First-principles data

r2SCAN gives the (110) surface plane of InSnI3 (C2/m) (8.6 Å thick) a surface energy of 0.1 J/m².
MACE-MPA-0 (machine-learned potential) predicts that the (11-20) surface plane of YFeGe2 (R-3m) (8.0 Å thick) (remark: not the ground state) has a surface energy of 1.1 J/m².
PBEsol predicts that the (010) surface plane of Sr2GaSbP (P2_1/m) (4.4 Å thick) has a surface energy of 0.7 J/m².
r2SCAN predicts that the (101) surface plane of MoRu3Al2 (P4/mmm) (8.5 Å thick) has a surface energy of 3.0 J/m².
LDA predicts that the (001) surface plane of BiAlO3 (Pcca) (9.8 Å thick) (remark: doubtful: it includes the strain energy of another functional's geometry) has a surface energy of 1.7 J/m².
SevenNet-l3i5 (machine-learned potential) predicts that the (100) surface of Ta5Pd (Cmmm) (9.2 Å film) has a surface energy of 1.6 J/m².
LDA gives the (100) surface plane of Cs2IrClBr5 (I4mm) (11.0 Å thick) (remark: doubtful: it includes the strain energy of another functional's geometry) a surface energy of 0.2 J/m².
PET-OMat-S (machine-learned potential) predicts that the (10-10) surface plane of CoIn8 (P-62m) (13.5 Å thick) has a surface energy of 0.3 J/m².
PBEsol gives the (110) surface of FeNi2 (I4/mmm) (8.7 Å film) a surface energy of 2.7 J/m².
r²SCAN+D3(BJ) predicts that the (100) surface plane of Cu8Al3 (C2/m) (11.9 Å thick) (remark: doubtful: it includes the strain energy of another functional's geometry) has a surface energy of 2.4 J/m².
PBEsol predicts that the (010) surface of Cd3Hg2S4Te (Imm2) (8.5 Å film) has a surface energy of 0.3 J/m².
N12 gives the (100) surface plane of MgHg2S3 (Cmc2_1) (6.1 Å thick) (remark: doubtful: it includes the strain energy of another functional's geometry) a surface energy of 0.2 J/m².
PET-MAD-S 1.6 (machine-learned potential) predicts that the (001) surface plane of FrCdI3 (C2/m) (18.2 Å thick) has a surface energy of 0.1 J/m².
SCAN+rVV10 gives the (001) surface plane of YNbSi (P4/nmm) (15.4 Å thick) (remark: doubtful: it includes the strain energy of another functional's geometry) a surface energy of 1.0 J/m².
LDA gives the (100) surface plane of ZrSbSe (Immm) (7.5 Å thick) (remark: doubtful: it includes the strain energy of another functional's geometry) a surface energy of 1.3 J/m².
TM predicts that the (110) surface of MoGeSi (P4/mmm) (9.2 Å film) (remark: doubtful: it includes the strain energy of another functional's geometry) has a surface energy of 2.4 J/m².
BLYP+D3 gives the (11-20) surface plane of RbTlS (P3m1) (8.6 Å thick) (remark: doubtful: it includes the strain energy of another functional's geometry) a surface energy of 0.4 J/m².
HISS predicts that the (100) surface of Ta4FeCo (I422) (6.0 Å film) (remark: doubtful: it includes the strain energy of another functional's geometry) has a surface energy of 3.3 J/m².
HSE12s gives the (10-11) surface of Ta2Mo5 (R-3m) (3.8 Å film) (remark: doubtful: it includes the strain energy of another functional's geometry) a surface energy of 3.3 J/m².
r2SCAN gives the (001) surface plane of MgAu8Al2 (C2/m) (12.4 Å thick) (remark: doubtful: it includes the strain energy of another functional's geometry) a surface energy of 1.0 J/m².
vdW-DF-C09 gives the (110) surface plane of SrCaSi (F-43m) (7.8 Å thick) (remark: doubtful: it includes the strain energy of another functional's geometry) a surface energy of 0.9 J/m².
PET-OMat-S (machine-learned potential) predicts that the (11-20) surface plane of KCrS2 (P-3m1) (7.2 Å thick) has a surface energy of 0.5 J/m².
r2SCAN gives the (10-10) surface of Co2Ag (P-3m1) (4.5 Å film) a surface energy of 1.4 J/m².
LDA predicts that the (100) surface plane of CsGaP (Immm) (5.8 Å thick) (remark: doubtful: it includes the strain energy of another functional's geometry) has a surface energy of 0.8 J/m².
SOGGA predicts that the (10-10) surface plane of NbV5 (P-3m1) (14.8 Å thick) (remark: doubtful: it includes the strain energy of another functional's geometry) has a surface energy of 3.0 J/m².
PET-OMat-S (machine-learned potential) gives the (001) surface plane of Cr2AgS4 (C2/m) (15.8 Å thick) a surface energy of 0.7 J/m².
PET-OMAD-S (machine-learned potential) predicts that the (001) surface plane of Pd8GaTe2 (P-1) (12.7 Å thick) (remark: doubtful: the cells may differ in a second way, such as a distortion that only some of them made, so their differences needn't come from the stated change) has a surface energy of 1.0 J/m².
PBEsol gives the (010) surface plane of Cs2SnZn2Te4 (C2/m) (9.0 Å thick) a surface energy of 0.3 J/m².
PBEsol predicts that the (110) surface plane of Ag3Al5 (P4/mmm) (6.1 Å thick) has a surface energy of 1.1 J/m².
PBEsol gives the (110) surface plane of WRu2Si (P4/mmm) (8.1 Å thick) a surface energy of 2.8 J/m².
LDA predicts that the (110) surface of Ta5W4Cu (P4/mmm) (6.8 Å film) (remark: doubtful: it includes the strain energy of another functional's geometry) has a surface energy of 3.4 J/m².
HSE06 gives the (001) surface plane of LaPdIn2 (Cmcm) (18.7 Å thick) (remark: doubtful: it includes the strain energy of another functional's geometry) a surface energy of 1.1 J/m².